Simulation summary

| Crystal | Symmetry | System | Theory | Result |
|---|---|---|---|---|
| EuGa2As2O7 | R32 | 151Eu Mössbauer effect | r²SCAN | isomer shift against EuF3 (Eu) -14.4 mm/s; quadrupole coupling (Eu) -9.95 mm/s; field gradient Vzz (Eu) -7.92 ×10²¹ V/m²; field gradient's asymmetry (Eu) 0.00 |
| Eu2Cu(SO4)2(TeO3)2 | P-1 | 151Eu Mössbauer effect | r²SCAN | isomer shift against EuF3 (Eu) 0.0 mm/s |
| EuRh2 | Fd-3m | 151Eu Mössbauer spectrum | r²SCAN | isomer shift against EuF3 (Eu) -3.4 mm/s; quadrupole coupling (Eu) 0.00 mm/s |
| La2EuPt3Pb3 | Amm2 | 151Eu Mössbauer effect | r²SCAN | isomer shift against EuF3 (Eu) -8.2 mm/s; quadrupole coupling (Eu) 3.57 mm/s; field gradient Vzz (Eu) 2.84 ×10²¹ V/m²; field gradient's asymmetry (Eu) 0.29 |
| EuIrAl4Si2 | P4/mmm | 151Eu Mössbauer effect | r²SCAN | isomer shift against EuF3 (Eu) -10.0 mm/s; quadrupole coupling (Eu) 8.17 mm/s; field gradient Vzz (Eu) 6.50 ×10²¹ V/m²; field gradient's asymmetry (Eu) 0.00 |
| EuPaIr2 | Pmmn | 151Eu Mössbauer effect | r²SCAN | isomer shift against EuF3 (Eu) -3.9 mm/s; quadrupole coupling (Eu) 16.35 mm/s; field gradient Vzz (Eu) 13.0 ×10²¹ V/m²; field gradient's asymmetry (Eu) 0.32 |
| Ba3EuNb2O9 | P-3m1 | 151Eu Mössbauer effect | r²SCAN | isomer shift against EuF3 (Eu) -5.8 mm/s |
| Eu2YbCoC4 | C2/m | 151Eu Mössbauer spectrum | r²SCAN | isomer shift against EuF3 (Eu) -8.3 mm/s; quadrupole coupling (Eu) -11.23 mm/s; field gradient Vzz (Eu) -8.94 ×10²¹ V/m² |
| CsEu(SO4)2 | P-3 | 151Eu Mössbauer spectrum | r²SCAN | isomer shift against EuF3 (Eu) 0.6 mm/s |
| orthoferrite EuFeO3 | Pnma | 151Eu Mössbauer spectrum | r²SCAN | isomer shift against EuF3 (Eu) -0.2 mm/s |
| EuLuSi4N7 | P6_3mc | 151Eu Mössbauer effect | r²SCAN | isomer shift against EuF3 (Eu) -14.3 mm/s; quadrupole coupling (Eu) 0.26 mm/s; field gradient Vzz (Eu) 0.20 ×10²¹ V/m²; field gradient's asymmetry (Eu) 0.00 |
| EuRhSi3 | I4mm | 151Eu Mössbauer effect | r²SCAN | isomer shift against EuF3 (Eu) -7.7 mm/s; quadrupole coupling (Eu) 4.85 mm/s; field gradient Vzz (Eu) 3.86 ×10²¹ V/m²; field gradient's asymmetry (Eu) 0.00 |
| EuZrS3 | Pnma | 151Eu Mössbauer effect | r²SCAN | isomer shift against EuF3 (Eu) -11.2 mm/s; quadrupole coupling (Eu) -5.13 mm/s; field gradient Vzz (Eu) -4.08 ×10²¹ V/m²; field gradient's asymmetry (Eu) 0.31 |
| EuNbO3 | Imma | 151Eu Mössbauer effect | r²SCAN | isomer shift against EuF3 (Eu) -13.2 mm/s; quadrupole coupling (Eu) -7.91 mm/s; field gradient Vzz (Eu) -6.30 ×10²¹ V/m²; field gradient's asymmetry (Eu) 0.48 |
| ordered EuCd0.5Zn0.5 | P4/mmm | 151Eu Mössbauer effect | r²SCAN | isomer shift against EuF3 (Eu) -6.7 mm/s; quadrupole coupling (Eu) -1.63 mm/s; field gradient Vzz (Eu) -1.30 ×10²¹ V/m²; field gradient's asymmetry (Eu) 0.00 |
| RbEu(SeO4)2 | C2/m | 151Eu Mössbauer effect | r²SCAN | isomer shift against EuF3 (Eu) 1.3 mm/s |
| Eu2Mg(BO3)2 | C2/m | 151Eu Mössbauer effect | r²SCAN | isomer shift against EuF3 (Eu) -13.6 mm/s; quadrupole coupling (Eu) 14.75 mm/s; field gradient Vzz (Eu) 11.7 ×10²¹ V/m²; field gradient's asymmetry (Eu) 0.04 |
| EuSi | Cmcm | 151Eu Mössbauer spectrum | r²SCAN | isomer shift against EuF3 (Eu) -7.5 mm/s; quadrupole coupling (Eu) -3.13 mm/s; field gradient Vzz (Eu) -2.49 ×10²¹ V/m²; field gradient's asymmetry (Eu) 0.28 |
| EuGa2Se2S2 | Cccm | 151Eu Mössbauer spectrum | r2SCAN+rVV10 | isomer shift against EuF3 (Eu) -13.4 mm/s; quadrupole coupling (Eu) 7.41 mm/s; field gradient Vzz (Eu) 5.90 ×10²¹ V/m²; field gradient's asymmetry (Eu) 0.10 |
| EuGdMg2 | P4/mmm | 151Eu Mössbauer effect | r²SCAN | isomer shift against EuF3 (Eu) -7.1 mm/s; quadrupole coupling (Eu) -6.85 mm/s; field gradient Vzz (Eu) -5.45 ×10²¹ V/m²; field gradient's asymmetry (Eu) 0.07 |
| EuWF6 | C2/m | 151Eu Mössbauer effect | r²SCAN | isomer shift against EuF3 (Eu) -10.0 mm/s |
| Eu2ScMoO6 | P2_1/c | 151Eu Mössbauer effect | r²SCAN | isomer shift against EuF3 (Eu) -7.4 mm/s |
| EuPtGa | Pnma | 151Eu Mössbauer effect | r²SCAN | isomer shift against EuF3 (Eu) -5.6 mm/s; quadrupole coupling (Eu) 7.11 mm/s; field gradient Vzz (Eu) 5.66 ×10²¹ V/m²; field gradient's asymmetry (Eu) 0.17 |
| EuRu2GeAs | I4mm | 151Eu Mössbauer effect | r²SCAN | isomer shift against EuF3 (Eu) -8.1 mm/s; quadrupole coupling (Eu) -17.90 mm/s; field gradient Vzz (Eu) -14.2 ×10²¹ V/m²; field gradient's asymmetry (Eu) 0.00 |
| EuZnAsF | P4/nmm | 151Eu Mössbauer effect | r²SCAN | isomer shift against EuF3 (Eu) -13.2 mm/s; quadrupole coupling (Eu) 5.64 mm/s; field gradient Vzz (Eu) 4.49 ×10²¹ V/m²; field gradient's asymmetry (Eu) 0.01 |
| C3H4EuN4O3 | P2_1/c | 151Eu Mössbauer effect | r2SCAN+rVV10 | isomer shift against EuF3 (Eu) -14.0 mm/s; quadrupole coupling (Eu) -11.84 mm/s; field gradient Vzz (Eu) -9.42 ×10²¹ V/m²; field gradient's asymmetry (Eu) 0.82 |
| orthorhombic EuF3 | - | 151Eu Mössbauer effect | r²SCAN | isomer shift against EuF3 (Eu) 1.8 mm/s |
| Eu2Ni2Al3 | C2/m | 151Eu Mössbauer spectrum | r²SCAN | isomer shift against EuF3 (Eu) -5.7 mm/s; quadrupole coupling (Eu) -24.03 mm/s; field gradient Vzz (Eu) -19.1 ×10²¹ V/m²; field gradient's asymmetry (Eu) 0.72 |
| KEuAg2Te4 | P4mm | 151Eu Mössbauer effect | r2SCAN+rVV10 | isomer shift against EuF3 (Eu) -11.1 mm/s; quadrupole coupling (Eu) 3.21 mm/s; field gradient Vzz (Eu) 2.55 ×10²¹ V/m²; field gradient's asymmetry (Eu) 0.00 |
| EuMoO4F | P2_1/c | 151Eu Mössbauer effect | r²SCAN | isomer shift against EuF3 (Eu) 1.7 mm/s |
| EuC2O2N2 | R3c | 151Eu Mössbauer spectrum | r²SCAN | isomer shift against EuF3 (Eu) -13.0 mm/s; quadrupole coupling (Eu) -21.04 mm/s; field gradient Vzz (Eu) -16.7 ×10²¹ V/m²; field gradient's asymmetry (Eu) 0.51 |
| EuAuIn4 | Cmcm | 151Eu Mössbauer effect | r²SCAN | isomer shift against EuF3 (Eu) -11.2 mm/s; quadrupole coupling (Eu) 9.65 mm/s; field gradient Vzz (Eu) 7.68 ×10²¹ V/m²; field gradient's asymmetry (Eu) 0.03 |